DFT results

compound, symmetry, case, theory, remark, result
an isolated pair of neutral He and Co atoms, -, "lowest electronic state found, head-on collision, by centre-of-mass energy", scalar-relativistic CCSD(T), "not checked against measurements; less sure, as one determinant describes the pair poorly", apsis of the collision at 1 eV 1.739 angstrom
reaction Mo(N(CH3)2)4* + H* → Mo(N(CH3)2)3* + HN(CH3)2* on Mo(110) precovered with 11.4 H per nm², -, 1.75 nm² of surface per periodic cell, harmonic transition-state theory on RPBE//rev-vdW-DF2, "may be too fast, as any rise to the separated fragments isn't counted", "log10 k_fwd (s⁻¹ per site, unit coverages) at 200 °C -4.7; log10 k_fwd (s⁻¹ per site, unit coverages) at 300 °C -1.7; log10 k_fwd (s⁻¹ per site, unit coverages) at 400 °C 0.5"
Σ5 (430)/(100)[001] asymmetric tilt grain boundary in bcc W, -, -, DFT-PBEsol, not checked against measurements, work of separation of the interface 5.45 J/m²
clean (100) surface of silicon with p(2×2) ordering of buckled dimers, -, "Cl atom (bonded to Si of the surface; one of 2 alike) of reacted MoOCl4 (split into Cl2MoO (on Si) and 2 × Cl (on Si)), at a coverage of 0.85/nm²", r2SCAN+rVV10, other products may be lower, r(Cl_ads–Si_surf) 2.07 angstrom; vertical position with respect to the top non-H surface atom prior to adsorption 1.6 angstrom
unimolecular gas-phase decomposition of Si2H3 to SiH2 + SiH, -, parent molecule: disilenyl radical, B2GP-PLYP-D3(BJ)//ωB97X-D3(BJ), not checked against measurements, bond dissociation energy (BDE) at 0 K 2.46 eV
"Si2H6 adsorbed on TiN(111), with a full layer of O in the places of the next N", -, "coverage 1.08 per nm², intact", vdW-DF2, "not checked against measurements; an idealized termination; at best metastable, as a reacted form is lower in r2SCAN+rVV10", binding energy to the surface (negative if bound) -0.31 eV
cubic Dy2O3, -, "W_Dy defect, site 8a, first shell 6 × O at 2.28 Å on average, μ_i = μ_i(elemental)", r2SCAN with HSE06 band edges, the guest's 4f shell is frozen; not checked against measurements, defect formation energy at mid-gap 4.11 eV; equilibrium charge state for a mid-gap Fermi level 3 e
InGaZnO4, P2/m, "v_O–Al_Ga pair, cation-ordered structure, O site coordinated by 2 Ga + 2 Zn, average distance 1.99 Å, total magnetic moment 1 μB for q = +1 and 0 μB for q = 0, metastable configuration for q = +1", DD-r2SCAN + one-dimensional multiphonon theory with HSE06 coupling, "one charge is never the lowest (negative U); the pair isn't bound at some charges; from an extrapolated curve; near or past the s-wave limit, so it only shows fast capture; such values missed their lab check badly, and real capture can be far faster", electron capture cross section by direct multiphonon emission at room temperature for the defect in charge state +1 4.1e-12 cm²
ordered In0.75Al0.25As, P-43m, "Zn_i defect, atomically ordered alloy", r2SCAN+rVV10 with HSE06 band edges, a further charge may be stable; a lower state may be missing, highest stable charge state 2 e; lower limit of the stable charge states 0.00 e
gaseous ZnH(SiH3)⁺, -, "doublet, cation of: hydrido(silyl)zinc", ωB97X-D3(BJ), -, distance between the central Zn atom and a coordinating H atom 1.546 angstrom; interatomic distance d(Zn-Si) 2.633 angstrom; angle H-Zn-Si 180 deg
the gas-phase ion-pair formation e⁻ + GeCl3I → GeCl2I⁺ + Cl⁻ + e⁻, -, -, CCSD(T)//ωB97X-D3(BJ), not checked against measurements, 0 K thermochemical threshold energy 8.27 eV
α-quartz SiO2, P3221, "C_O–B_Si pair, charge 0, spin 1/2, about C1 symmetry, nucleus: O with 1 C at 1.38 Å and 1 Si at 1.63 Å, 1.38 Å from the atom with the most spin", r2SCAN on HSE06 geometries, -, ¹⁷O quadrupole coupling constant -9.55 MHz; N↑ − N↓ in the atom's Voronoi cell 0.117 electrons
CH3CH2C(ads) → CH3CHC(ads) + H(ads) on the Co(0001) surface, -, -, RPBE//rev-vdW-DF2, -, activation energy from the adsorbed reactant 0.81 eV
gaseous neopentane, -, "C atom (bonded to 4 C), single molecule in vacuum", RPBE ΔSCF on r2SCAN+rVV10 geometries, -, "C 1s binding energy (referenced to the vacuum level, calibrated to one measured line) 290.67 eV; carbon 1s core-electron binding energy shift (ΔCEBE) from C bonded to 4 H in gaseous CH4 -0.17 eV"
"tetragonal (P42/nmc) ZrO2 co-doped with Y on 6.25% and Ga on 6.25% of the cation sites, with compensating vacancies on 3.12% of the O sites", -, "unstressed, disorder represented by a single Zr28Y2Ga2O62 quasirandom cell", DFT-PBEsol, not checked against measurements, average high-frequency dielectric constant ε_∞ 5.41
adsorbed cyclo[C(C(CH)(CH3))CHCHC(CH3)CHCH] on the Ru(0001) surface, -, -, optB88-vdW//rev-vdW-DF2, the same calculation in rev-vdW-DF2 missed its lab check, formation energy referenced to gas-phase CH4 and H2 6.62 eV